rev-vdW-DF2 gives SiPh(OMe)3 adsorbed on Mo(110), with half a layer of O in threefold hollows (2×1) (associative (non-dissociative) adsorption at 0.55 nm⁻²) a shortest bond from adsorbate O to surface Mo of 2.43 Å.
r²SCAN+rVV10 predicts that SiMe3(OMe) adsorbed on bare β-Mo2N(001) (associative (non-dissociative) adsorption at 0.69 nm⁻²) (remark: the surface is metastable, as it has a lower form) has a shortest bond from adsorbate O to surface Mo of 2.30 Å, a largest change in Si-O bond length on adsorption of 0.048 Å, a largest change in C-O bond length on adsorption of 0.028 Å and a largest change in C-H bond length on adsorption of 0.016 Å.